Simulation summary

NbZrSiO6 (P3m1) by MS2 -> N(E) within ~0.2 eV of EF 0.647 states/eV per atom
Ge2NCl, sheet, under an in-plane biaxial strain of -1% by CHGNet 0.3.0 (machine-learned potential) (remark: doubtful: it relaxed to a cell whose proportions differ from the given one's by over 8%) -> strain energy per atom 0.449 meV atom⁻¹, avg. in-plane σ2D (tension > 0) -0.255 N/m
rock salt zinc telluride (Fm-3m) by PW91 -> N(E) within ~0.2 eV of EF 0.487 states/eV per atom, mean Fermi speed 6.585 10⁵ m/s
TiNiSi4 (R-3m) by WC (remark: doubtful: it includes the strain energy of another functional's geometry) -> E_form -0.40 eV per atom
Cr2PCl (R3m), cell parameters taken from Mg2PCl by rev-vdW-DF2 -> ⟨dNN⟩ 2.427 Å, average distance from the Cr site to the atoms in its nearest-neighbour shell 2.491 Å
ilmenite CdTiO3 (R-3) by PBEsol -> effective mass of electrons 2.18 m_0
CdZn2O3 (Cm), under uniaxial strain of +3% in the [100] direction by HSE06@PBE -> theoretical bandgap energy 1.73 eV
Rb4SnS4 (P-43m), cell parameters taken from Cs4SnS4 by PBE -> theoretical bandgap energy 1.74 eV
RuTaO4 (Cmmm) by LDA -> cell volume per atom 10.8 Å³/atom
NaLi3H8N4 (C2), external pressure of 4.5 GPa by r²SCAN -> harmonic average of the effective mass of holes over crystal directions 3.382 m_0
Li7Mn4CoO12 (C2), -1% biaxial strain in the (001) plane by PBEsol (remark: not the ground state) -> magnetization M 0.56 μB per atom
Fe2CoPd5 (P4/mmm), +1.5% biaxial strain in the (100) plane by PBEsol -> N(E) within ~0.2 eV of EF 0.715 states/eV per atom, spin polarization near the Fermi level -55.27 %, maximum atom-resolved spin moment 3.130 Bohr magnetons, strain energy per atom 6.600 meV atom⁻¹, avg. in-plane stress (+ = tension) 5.258 GPa
2H-molybdenum(IV) telluride (P6_3/mmc), under uniaxial strain of +2.4% in the [1-100] direction by rVV10 -> a-axis length 3.659 Å, cell length c 14.15 Å, density 7.218 g/cc, ⟨dNN⟩ 2.765 Å, shortest Mo–neighbor distance in the first coordination shell 2.765 Å, longest Mo–neighbour distance in the first coordination sphere 2.784 Å [measured: unstrained MoTe2 (2H, P63/mmc): a = 3.53, c = 13.96 Å; unstrained MoTe2 (P63/mmc): density 7.7 g/cm³]
NiAs-type platinum monobismuthide by LDA -> N(E) within ~0.2 eV of EF 0.465 states/eV per atom, mean Fermi speed 8.865 10⁵ m/s
Nb3WC2 (Cm), +1% uniaxial strain along [001] by PBEsol -> theoretical bandgap energy 0.00 eV
Mg3ZnO4 (Pmmm), -3% [100] uniaxial strain, lateral dimensions fixed by HSE06@PBE -> theoretical bandgap energy 5.17 eV